First-principles data

polar orthorhombic (Pca21) HfO2 with Si on 6.25% of the cation sites and Ti on 6.25% of the cation sites, stress-free, one quasi-random Hf28Si2Ti2O64 cell, uniform polarization reversal with oxygen crossing the cation planes, through Pbcm | r2SCAN+rVV10 (remark: not checked against measurements; the polar phase is strongly distorted) | ferroelectric switching barrier: 164.7 meV per formula unit | reaction energy of polarization switching, E_final − E_initial, without dopant rearrangement: 5.5 meV per formula unit | Psp (half the switching charge along c): 89.8 μC cm⁻²